Calculated properties

Crystal & Case & Method & Remark & Result \\
\hline
CH3O adsorbed on Ru(0001) precovered with 1.3 cod per nm² & 1.59 nm² cell, cod: 1,5-cyclooctadiene & rev-vdW-DF2 & this method missed its lab check on clean surfaces & ΔEf (vs. CH₄(g), H₂O(g), H₂(g)) 0.47 eV \\
COOH(ad) on an Ir(111) slab preloaded with 1.9 C5H4Et groups per nm² & 1.61 nm² cell & RPBE//rev-vdW-DF2 & the same calculation in rev-vdW-DF2 missed its lab check on clean surfaces & ΔEf (vs. H₂O(g), CH₄(g), H₂(g)) 1.93 eV \\
interstitial O atom near the interface of a HfO₂ layer on Ge(001) & 5.9 Å into the amorphous HfO2 from interface 1, the upper (001) face of Ge against HfO2, bonded to 3 Hf + 1 O at charge 0, bonded to 3 Hf at charge -2, Fermi level at the VBM of Ge, against O2 molecules & HSE & one site in one model; not checked against measurements & formation energy of the 0 charge state 0.88 eV; formation energy of the -1 charge state 1.62 eV \\
SiFI adsorbed on Mo/Si-terminated tetragonal MoSi2(110) & - & RPBE//rev-vdW-DF2 & the same calculation in rev-vdW-DF2 missed its lab check; some starts fell apart, so it may be short-lived & formation energy w.r.t. HF(g) + SiH₄(g) + HI(g) + H₂(g) -2.24 eV \\